Computed values

4H-silicon carbide (P6₃mc), carbon–hydrogen complex (Cᵢ–Hᵢ), in its lowest form at each charge by HSE06 hybrid DFT (remark: not checked against measurements) -> lowest eigenvalue of the elastic dipole tensor in charge state -1, with the Fermi level at the VBM (positive for lattice expansion) 10.4 eV, intermediate principal component of the defect elastic dipole in charge state -1, Fermi energy at the valence-band maximum, positive for a defect that expands the host 19.1 eV, P1 in the -1 charge state for EF = Ev (elastic dipole principal values ordered P1 ≥ P2 ≥ P3, positive for dilatation of the crystal) 29.1 eV
diamond cubic silicon (Fd3̄m), boron–iron complex (B_{Si}–Feᵢ), in its lowest form at each charge by DD-r2SCAN -> lowest principal value of the force dipole tensor at defect charge q = 0 (positive when it dilates the crystal) -9.1 eV, median of the three elastic dipole tensor eigenvalues for the defect with charge 0 (positive when the crystal tends to expand) -7.3 eV, highest principal component of the elastic dipole tensor, P_max (charge state 0, positive for expansion of the host) -7.3 eV
wurtzite GaN (P63mc), Li on Ga's site, in its lowest form at each charge by DD-r2SCAN (remark: not checked against measurements) -> lowest principal value of the force dipole tensor at defect charge q = 0 (positive when it dilates the crystal) 3.0 eV, median of the three elastic dipole tensor eigenvalues for the defect with charge 0 (positive when the crystal tends to expand) 4.0 eV, highest principal component of the elastic dipole tensor, P_max (charge state 0, positive for expansion of the host) 7.1 eV
monoclinic HfO2 (P21/c), W on Hf's site next to a vacancy of Hf, in its lowest form at each charge by DD-r2SCAN (remark: not checked against measurements) -> lowest eigenvalue of the elastic dipole tensor in charge state -2, with the Fermi level at the VBM (positive for lattice expansion) -4.9 eV, intermediate principal component of the defect elastic dipole in charge state -2, Fermi energy at the valence-band maximum, positive for a defect that expands the host -3.4 eV, P1 in the -2 charge state for EF = Ev (elastic dipole principal values ordered P1 ≥ P2 ≥ P3, positive for dilatation of the crystal) 8.3 eV
monoclinic gallium(III) oxide, substitutional beryllium impurity at the gallium site (BeGa), in its lowest form at each charge by DD-r2SCAN (remark: not checked against measurements) -> lowest eigenvalue of the elastic dipole tensor in charge state -1, with the Fermi level at the VBM (positive for lattice expansion) -9.9 eV, intermediate principal component of the defect elastic dipole in charge state -1, Fermi energy at the valence-band maximum, positive for a defect that expands the host -9.2 eV, P1 in the -1 charge state for EF = Ev (elastic dipole principal values ordered P1 ≥ P2 ≥ P3, positive for dilatation of the crystal) -6.9 eV
corundum (aluminum oxide), nickel at an interstitial site (Niᵢ), in the lowest form on its migration path by r2SCAN meta-GGA (remark: not checked against measurements) -> lowest principal value of the force dipole tensor at defect charge q = 0 (positive when it dilates the crystal) 16.8 eV, median of the three elastic dipole tensor eigenvalues for the defect with charge 0 (positive when the crystal tends to expand) 18.5 eV, highest principal component of the elastic dipole tensor, P_max (charge state 0, positive for expansion of the host) 24.6 eV
wurtzite aluminum nitride, nitrogen self-interstitial (Nᵢ), in its lowest form at each charge by DD-r2SCAN (remark: not checked against measurements) -> lowest eigenvalue of the elastic dipole tensor in charge state +1, with the Fermi level at the VBM (positive for lattice expansion) 9.4 eV, intermediate principal component of the defect elastic dipole in charge state +1, Fermi energy at the valence-band maximum, positive for a defect that expands the host 14.0 eV, P1 in the +1 charge state for EF = Ev (elastic dipole principal values ordered P1 ≥ P2 ≥ P3, positive for dilatation of the crystal) 23.0 eV
beta-silicon nitride, boron at an interstitial site (Bᵢ), in the lowest form on its migration path by r2SCAN meta-GGA (remark: not checked against measurements) -> lowest eigenvalue of the elastic dipole tensor in charge state +1, with the Fermi level at the VBM (positive for lattice expansion) 3.5 eV, intermediate principal component of the defect elastic dipole in charge state +1, Fermi energy at the valence-band maximum, positive for a defect that expands the host 6.2 eV, P1 in the +1 charge state for EF = Ev (elastic dipole principal values ordered P1 ≥ P2 ≥ P3, positive for dilatation of the crystal) 21.4 eV